Calculated properties

Crystal  Space group  Functional  Calculated Eg (direct) [eV]
Cd7S5SeTe  R3m  DFT-r2SCAN  0.255
CuAlSSe  I212121  DFT-HSE06  2.668
ordered In0.5Ga0.5S0.5Te0.5  R3m  HSE06+D3(BJ)  1.359
Hg2Zn3S2Se3  Imm2  B3LYP  1.099